Computed values

Compound	Functional	Remark	Shortest interatomic distance to S at the top of the lowest hopping barrier [Å]	Saddle-point height over the outermost atom of the clean surface, lowest-energy hopping path [Å]	Bader charge at the transition state of the lowest-barrier hop [e]	Unsigned Hirshfeld spin moment of the adatom in the transition state for the easiest hop [Bohr magnetons]
single Si adatom supported on a MoS2 monolayer sheet	r²SCAN+rVV10	functionals disagree on its spin	2.25	1.83	0.74	0.22
isolated Ru atom on Cu(111) precovered with 1/4 monolayer of S	r²SCAN+rVV10	functionals disagree on its spin; the added element's arrangement is assumed	2.34	0.34	0.52	2.21